First-principles data

When SrCaZr₂O₆ (P4/mmm) is calculated with PBE (remark: without LO-TO splitting), the top optical phonon is 775 cm⁻¹.
We ran r2SCAN on MgSiTa2O8 (P2) and found that its calculated smallest direct gap is 4.191 eV.